{"compound": "Zn3Ni4Ta2", "space_group": "#164", "method": "r2SCAN", "remark": "metallic, and in good metals electrons carry most of the heat", "K/μ": 4.39, "vl [km/s]": 4.70, "transverse acoustic velocity [km/s]": 1.96, "average sound velocity [km/s]": 2.22, "T_Debye [K]": 282, "minimum lattice thermal conductivity [W/m-K]": 0.87}
{"compound": "TlBiSnS3", "space_group": "P21/m", "method": "r2SCAN", "r2SCAN band gap without spin-orbit coupling [eV]": 1.00}
{"compound": "NpKO3", "space_group": "#62", "method": "r2SCAN+U", "Np magnetic moment [μB]": 1.75}
{"compound": "Ga2Ni6Dy3", "space_group": "#229", "method": "r2SCAN", "5d-projected local density of states at the Fermi level per eV per dysprosium atom": 0.74, "3d-projected local density of states at the Fermi level per eV per nickel atom": 0.44, "4s-projected local density of states at the Fermi level per eV per gallium atom": 0.046, "4p-projected local density of states at the Fermi level per eV per gallium atom": 0.65}